[HISS] monoclinic HfO₂, Br on the O site (BrO), O sublattice position coordinated by 3 Hf atoms, mean separation 2.08 Å, total spin magnetization 0 μB (charge state +5), 1 μB (charge state +4) (remark: it has rearranged away from the named sites; a lower electronic state was found; one charge is never the lowest (negative U); an unsure charge correction; such values missed their lab check): emission FWHM at 0 K for electron capture in charge state +5 = 0.74 eV